## Co2NiSi6 in C2/m, #12, Ge(Si) (next to 4 Co), 1/24 substitution
DFT-r2SCAN results
density of electronic states g(E) within roughly 0.4 eV on either side of the Fermi level: 0.217 states/eV per atom

## kyanite (Al2SiO5), neutral Al(Si) (site 1 of 2), simulation box of 32 atoms
DFT-r2SCAN results
total magnetic moment per cell: 1 μ_B
largest single-site spin moment (m_max): 0.289 μ_B

## rock-salt ScAs in Fm-3m, neutral F interstitial, 32-atom cell, As-rich
DFT-PBEsol results
formation energy E_f: -1.5 eV

## spinel CdAl2S4 in Fd-3m
DFT (LDA) results
length of lattice vector a: 10.18 Å
density ρ: 3.709 g/cm3
⟨d_NN⟩: 2.417 Å
mean nearest-neighbour (NN) distance of sulfur for a coordination number of 4: 2.421 Å
measured: a = 10.24 Å (spinel, phase made at high pressure), density = 3.65 g/cm³ (spinel, metastable high-pressure phase, X-ray density)